First-principles data

rev-vdW-DF2 predicts that interstitial C in the subsurface of Si-terminated TaSi2(10-12) (C areal density 1.0 nm⁻², energetically preferred site between 2.15 and 4.3 Å deep) has a maximum host-atom displacement of 0.36 Å and a host-lattice strain energy of 1.73 eV.
rev-vdW-DF2 gives atomic O on the Ru(10-10) surface (1.4 O atoms/nm², most stable site) a maximum host-atom displacement of 0.06 Å and a host-lattice strain energy of 0.08 eV.
rev-vdW-DF2 gives the activated complex for carbon diffusion into the (100) face of palladium (C at 1.6 at./nm², between its strongest binding sites on the surface and within 2.15 Å below it) a maximum host-atom displacement of 0.76 Å and a host-lattice strain energy of 0.83 eV.
rev-vdW-DF2 gives the saddle-point configuration for an inward C hop at the (Co,Si)-terminated CoSi(100) surface (between the most stable absorbed states of C at depths ≤ 2.15 Å and 2.15–4.3 Å, at 1.3 atoms/nm²) a maximum host-atom displacement of 0.60 Å and a host-lattice strain energy of 1.57 eV.
rev-vdW-DF2 gives the H in-diffusion saddle point for the Al termination of RuAl(100) (the most weakly bound atom of an adsorbed layer of 9.8 H atoms/nm² (7 per cell), with the others left on the surface, between its most stable site up to 2.15 Å deep and that 2.15 to 4.3 Å deep) a largest H-induced displacement of a host atom (all H atoms in the cell combined) of 0.51 Å and a substrate distortion energy E_dist per cell from all hydrogen atoms combined of 1.14 eV.
rev-vdW-DF2 predicts that an interstitial C atom beneath the W(110) surface (C coverage of 1.8 atoms/nm², most favorable site at most 2.15 Å beneath the surface) has a maximum host-atom displacement of 0.68 Å and a host-lattice strain energy of 1.76 eV.
rev-vdW-DF2 predicts that subsurface interstitial Cl under the Si-terminated NiSi2(111) surface (2.0 Cl atoms/nm², most stable site up to 2.58 Å deep) (remark: a host atom moved far off its site; metastable, as a structure with a displaced host atom lies over 1 eV lower) has a maximum host-atom displacement of 1.29 Å and a host-lattice strain energy of 3.64 eV.
rev-vdW-DF2 predicts that the Si in-diffusion saddle point for the Al termination of Al3Ta(110) (1.4 Si atoms/nm², between its most stable site on the surface and that 2.15 to 5 Å deep) (remark: the saddle leads to a state with a displaced host atom) has a maximum host-atom displacement of 1.03 Å and a host-lattice strain energy of 4.02 eV.
rev-vdW-DF2 predicts that atomic hydrogen on Rh(111) (6 H adatoms per cell (10.6 nm⁻²), the most weakly bound one in its preferred site while the rest remain adsorbed) has a largest H-induced displacement of a host atom (all H atoms in the cell combined) of 0.04 Å and a substrate distortion energy E_dist per cell from all hydrogen atoms combined of 0.06 eV.
rev-vdW-DF2 gives the saddle-point configuration for an inward H hop at the (Ni,Si)-terminated NiSi(010) surface (axes b < a < c, 1.7 H atoms/nm², between its most stable site up to 2.15 Å deep and that 2.15 to 4.3 Å deep) a maximum host-atom displacement of 0.28 Å and a host-lattice strain energy of 0.31 eV.
rev-vdW-DF2 gives the transition state for diffusion of H into the Ru/Si-terminated CsCl-type RuSi(110) surface (H at 1.4 at./nm², between its strongest binding sites on the surface and within 2.15 Å below it) a maximum host-atom displacement of 0.42 Å and a host-lattice strain energy of 0.44 eV.
rev-vdW-DF2 gives the transition state for diffusion of N into the Si-terminated tetragonal MoSi2(112) surface (the most weakly bound atom of an adsorbed layer of 4.8 N atoms/nm² (4 per cell), with the others left on the surface, between its most stable site up to 2.15 Å deep and that 2.15 to 4.3 Å deep) a largest N-induced displacement of a host atom (all N atoms in the cell combined) of 0.42 Å and a substrate distortion energy E_dist per cell from all nitrogen atoms combined of 1.77 eV.
rev-vdW-DF2 gives subsurface interstitial H under the Si-terminated Mo3Si(110) surface (1.5 H atoms/nm², most stable site up to 2.15 Å deep) a maximum host-atom displacement of 0.12 Å and a host-lattice strain energy of 0.22 eV.
rev-vdW-DF2 predicts that the transition state for diffusion of N into the Al-terminated θ-CuAl2(001) surface (most weakly bound N adatom at a coverage of 5.5 atoms/nm² (4 per cell), the rest remaining adsorbed, between its most stable surface site and its most stable subsurface site within 2.15 Å of the surface) (remark: the saddle leads to a state with a displaced host atom) has a largest N-induced displacement of a host atom (all N atoms in the cell combined) of 1.74 Å and a substrate distortion energy E_dist per cell from all nitrogen atoms combined of 2.23 eV.
rev-vdW-DF2 predicts that the O in-diffusion saddle point for the Si termination of CoSi2(111) (O at 2.0 at./nm², between its strongest binding sites on the surface and within 2.58 Å below it) has a maximum host-atom displacement of 0.72 Å and a host-lattice strain energy of 1.98 eV.
rev-vdW-DF2 predicts that atomic N on the Ir(111) surface (the most weakly bound atom of an adsorbed layer of 5.2 N atoms/nm² (3 per cell), with the others left on the surface, most stable site) (remark: metastable, as a structure with two adatoms bonded lies lower) has a largest N-induced displacement of a host atom (all N atoms in the cell combined) of 0.08 Å and a substrate distortion energy E_dist per cell from all nitrogen atoms combined of 0.32 eV.
rev-vdW-DF2 predicts that atomic H on the Cu(111) surface (the most weakly bound atom of an adsorbed layer of 15.8 H atoms/nm² (8 per cell), with the others left on the surface, most stable site) has a largest H-induced displacement of a host atom (all H atoms in the cell combined) of 0.13 Å and a substrate distortion energy E_dist per cell from all hydrogen atoms combined of 0.17 eV.
rev-vdW-DF2 gives interstitial H in the subsurface of Si-terminated IrSi(011) (axes b < a < c, the most weakly bound atom of an adsorbed layer of 10.2 H atoms/nm² (8 per cell), with the others left on the surface, most stable site up to 2.15 Å deep) a largest H-induced displacement of a host atom (all H atoms in the cell combined) of 0.30 Å and a substrate distortion energy E_dist per cell from all hydrogen atoms combined of 0.95 eV.
rev-vdW-DF2 predicts that interstitial C in the subsurface of Al/Sc-terminated Al3Sc(111) (C coverage of 1.1 atoms/nm², most favorable site at most 2.15 Å beneath the surface) has a maximum host-atom displacement of 0.17 Å and a host-lattice strain energy of 0.18 eV.